Within LDA, the (11$\bar{2}$0) surface plane of NiLaGe (P6$_{3}$/mmc, hexagonal) (4.1 Å film) is found to have a density of states within about 0.2 eV of the Fermi level of 1.521 states/eV per atom. A (100)-oriented film of Al$_{8}$W$_{3}$ (about 13 Å thick ({320} on the underlying tetragonal axes)) was studied in r2SCAN, where its density of states within about 0.2 eV of the Fermi level equals 0.437 states/eV per atom.